Computed values

A two-dimensional crystal of monoclinic HfTaS2Se2 [P2/m] (1-layer) was studied in PBE+D3(BJ), where its energy of cleavage equals 0.5 J/m^2.